First-principles data

Crystal  Symmetry  Functional  Result
Ta6PtGa  Pm-3  DFT (r2SCAN)  average Bader charge of Ta 0.50 e; average Bader charge of Pt -2.17 e; average Bader charge of Ga -0.81 e
Pd$_{4}$BaP$_{2}$  P4$_{2}$/mnm  DFT (r2SCAN)  average Bader charge of Ba 1.26 e; average Bader charge of Pd -0.14 e; average Bader charge of P -0.35 e
TiMgSc$_{2}$C  P4/mmm  DFT (r2SCAN)  average Bader charge of Sc 1.35 e; average Bader charge of Mg -0.05 e; average Bader charge of Ti -0.16 e; average Bader charge of C -2.49 e
ordered BaSe$_{0.2}$S$_{0.8}$  Immm  r2SCAN+rVV10  average Bader charge of Ba 1.46 e; average Bader charge of Se -1.43 e; average Bader charge of S -1.47 e
Pd$_{2}$IrRh  R3m  DFT (r2SCAN)  average Bader charge of Rh 0.08 e; average Bader charge of Ir -0.04 e; average Bader charge of Pd -0.02 e
C8H2Cl2N2O2  Pnma  r2SCAN+rVV10  average Bader charge of C 0.50 e; average Bader charge of H 0.66 e; average Bader charge of O -1.22 e; average Bader charge of N -1.30 e; average Bader charge of Cl -0.16 e
ordered AgTe$_{1.5}$S$_{0.5}$  Cc  r2SCAN+rVV10  average Bader charge of Ag 0.26 e; average Bader charge of Te 0.05 e; average Bader charge of S -0.69 e
NbNiO$_{4}$  I4$_{1}$md  r2SCAN+U  average Bader charge of Ni 1.52 e; average Bader charge of Nb 2.90 e; average Bader charge of O -1.10 e
InY  Cmcm  DFT (r2SCAN)  average Bader charge of Y 1.57 e; average Bader charge of In -1.57 e
Rb3U3TiS8  R-3m  r2SCAN+rVV10  average Bader charge of Rb 0.81 e; average Bader charge of U 2.00 e; average Bader charge of Ti 1.64 e; average Bader charge of S -1.26 e
Au$_{2}$Ca$_{8}$N$_{3}$  C2/m  DFT (r2SCAN)  average Bader charge of Ca 1.34 e; average Bader charge of Au -2.26 e; average Bader charge of N -2.08 e
Ga$_{4}$Rh$_{2}$Co  R$\bar{3}$m  DFT (r2SCAN)  average Bader charge of Co 0.03 e; average Bader charge of Rh -1.01 e; average Bader charge of Ga 0.50 e
C$_{13}$H$_{15}$N$_{3}$O$_{2}$  P2$_{1}$/m  r2SCAN+rVV10  average Bader charge of C 0.34 e; average Bader charge of H 0.04 e; average Bader charge of O -1.20 e; average Bader charge of N -0.88 e
CuBaSi$_{2}$O$_{6}$  I4/mmm  DFT (r2SCAN)  average Bader charge of Ba 1.70 e; average Bader charge of Cu 1.17 e; average Bader charge of Si 3.33 e; average Bader charge of O -1.59 e
Ca3Cu2Sn3  Cmcm  DFT (r2SCAN)  average Bader charge of Ca 1.36 e; average Bader charge of Cu -0.60 e; average Bader charge of Sn -0.97 e
Au$_{3}$Pd$_{3}$Ca$_{2}$  Pmmm  DFT (r2SCAN)  average Bader charge of Ca 1.36 e; average Bader charge of Pd -0.37 e; average Bader charge of Au -0.54 e